r2SCAN+rVV10 run on Cmcm NiB(111) on P-1 Bi4O7(110) finished: minimum interfacial distance = 1.28 Å, interface dipole Δ = 1.45 eV
r2SCAN+rVV10 run on cubic ScS(100)/orthorhombic Bi2SiO5(110) interface finished: minimum interfacial distance = 1.87 Å, interface dipole Δ = 0.232 eV
r2SCAN+rVV10 run on NaCl-type ThSe(100)/orthorhombic SnS(100) interface finished: minimum interfacial distance = 3.06 Å, interface dipole Δ = -0.669 eV
r2SCAN+rVV10 run on cubic TmAu(110)/hexagonal CdS(11-20) interface finished: minimum interfacial distance = 2.69 Å, interface dipole Δ = -0.715 eV